Simulation summary

CY$_5$ (space group R$\bar{3}$m, rhombohedral), neutral C interstitial, supercell of 24 atoms; DFT-PBEsol; density of states within about 0.4 eV of the Fermi energy: 1.126 states/eV per atom
Be$_2$CdSSe$_4$Zn$_2$ (space group Imm2, orthorhombic); DFT-HSE06; E$_{mix}$ (ref. Be$_2$Cd$_3$SSe$_4$ and Be$_2$Zn$_3$SSe$_4$, both Imm2): 6.792 meV atom⁻¹
AuCaIn (space group Pnma, orthorhombic), substitutional Pb on the In site, 25% Pb substitution; mBEEF; density of states within about 0.4 eV of the Fermi energy: 0.430 states/eV per atom
ordered Mg$_{0.5}$Cd$_{0.5}$Te (space group Pmc2$_1$, orthorhombic); DFT-r2SCAN; lattice parameter a: 4.608 Å; cell parameter along the b axis: 7.959 Å; unit cell dimension c: 7.531 Å